GaAlSb2 (R3m)
functional: Boltzmann equation in r2SCAN+rVV10
share of the lattice thermal conductivity that is tunnelling between modes in r2SCAN with dispersion forces at 300 K: 0.13 %
ratio of the best direction's lattice thermal conductivity to the worst's at 300 K by the Boltzmann equation in r2SCAN: 1.08
lattice thermal conductivity in its worst direction at 300 K by the Boltzmann equation in r2SCAN: 38.12 W/(m K)
mean width of the phonons, as a share of their frequency, in r2SCAN with dispersion forces at 300 K: 0.4 %
mean lattice thermal conductivity at 300 K by the Boltzmann equation in r2SCAN: 40.16 W/(m K)

Nb13In3 (Fm-3)
functional: DFT-r2SCAN
density: 8.67 g/cm³
energy above competing phases: -9 meV/atom
cohesive energy: 5.75 eV/atom
states at Fermi level: 1.05 per eV per atom

HgZn2S3 (Fdd2)
functional: r2SCAN, on the structure from r2SCANh
electronic permittivity in r2SCAN: 6.38

Pr2MgGeO6 (P21/c)
functional: DFT-HSE06
remark: 4f levels left out
calculated band gap: 6.2 eV

MgZnS2 (P-4m2)
functional: r2SCAN+rVV10
largest acousto-optic figure of merit for longitudinal sound: 0.65 10⁻¹⁵ s³/kg
largest Brillouin figure n⁷p²/ρv: 52.1 10⁻⁹ m² s/kg
change of the mean refractive index with pressure: 1.17 10⁻³ per GPa
largest stress-optic coefficient: 14.2 per TPa

Ruddlesden-Popper K3Mn2F7
functional: r2SCAN+U
density: 3.17 g/cm³
energy above competing phases: 0 meV/atom

PdSi64 (P-43m), (111) slab
functional: DFT-r2SCAN
remark: may be polar
surface energy: 1.6 J/m2

Ca2Pd2Sn (C2/c)
functional: phonons alone in r2SCAN, at 300 K
mean free path of electrons at 300 K in r2SCAN: 5.0 nm